Computed values

Crystal & Case & Functional & Remark & Quadrupole interaction constant C_Q of the ⁷¹Ga nucleus [MHz] \\
\hline
low-density a-InGaZnO4 (ρ = 5.53 g/cm³) & Ga atom (bonded to 4 O at 1.83 to 1.85 Å), quenched structure 4, no defects & HSE06 on r²SCAN geometries & such values missed their lab check; a learned potential made the glass & 9.0 \\